Crystal; Symmetry; Functional; F K-edge linear dichroism [Mb]; BSE depth of the lowest-energy F K-edge XAS peak below the CBM [eV]
NF3; P-1; BSE on r²SCAN; 14.40; 8.3